First-principles data

With r²SCAN+rVV10, with independent particles, we obtain for BiAgPd3 (Cm, No. 8) a k (film, λ = 193 nm) of 1.61, a n (film, λ = 193 nm) of 1.40 and an absorber thickness for OD = 3 at λ = 193 nm of 68 nm.